| Crystal | Space group | System | Theory | Result |
|---|---|---|---|---|
| Ti₂Zr₂CN₃ | R3̄m, #166 | lattice parameters set to Hf₂Zr₂CN₃ values | vdW-DF-cx | density of states within about 0.2 eV of the Fermi level 0.383 states/eV per atom |
| Ni3InSnS2 | R-3m | +1.5% biaxial strain in the (0001) plane | r2SCAN+SOC | density of states within about 0.2 eV of the Fermi level 0.455 states/eV per atom; energy relative to the unstrained cell 3.284 meV/atom; mean in-plane stress, positive in tension 2.105 GPa |